{"formula": "ScHf4Ti", "sg": "Amm2", "case": "-1.2% biaxial strain in the (100) plane", "xc": "WC", "average DOS within approximately ±0.2 eV of the Fermi level [states/eV per atom]": 0.766}
{"formula": "BaPtGa", "sg": "P6_3/mmc, #194", "case": "lattice parameters set to SrPtGa values", "xc": "DFT (PBEsol)", "resistivity ρ at 300 K [micro-ohm cm]": 27.5}
{"formula": "SrCaSb4", "sg": "P-1, #2", "case": "(001)-plane biaxial strain: -1%", "xc": "r2SCAN meta-GGA", "cell volume per atom [A^3/atom]": 30.7}
{"formula": "MgCN2", "sg": "P6_3/mmc, #194", "xc": "r2SCAN meta-GGA", "lattice parameter a [Å]": 3.254, "unit cell dimension c [Å]": 9.422, "ρ [g cm⁻³]": 2.473, "mean nearest-neighbour distance [Å]": 1.467, "minimum distance from N to its nearest neighbors [Å]": 1.226, "longest N bond length in the first coordination shell [Å]": 1.226}